{"formula": "Cs3ScF6", "sg": "Fm-3m", "xc": "DFT (r2SCAN)", "remark": "doubtful: two programs disagree under PBEsol", "median optical excitation energy [eV]": 13.81}
{"formula": "α-PbO2-type SnO2", "sg": "Pbcn", "xc": "DFT-PBEsol", "median optical excitation energy [eV]": 8.173}
{"formula": "BN", "sg": "F-43m", "case": "+3.6% shear strain between [110] and [001]", "xc": "DFT-PBEsol", "median optical excitation energy [eV]": 12.15, "E(ε) − E(0) [meV per atom]": 10.85, "tangential stress [GPa]": 16.43}
{"formula": "Rb2PbCd2Se4", "sg": "C2/m", "case": "at 6 GPa", "xc": "mBJ", "median optical excitation energy [eV]": 5.447}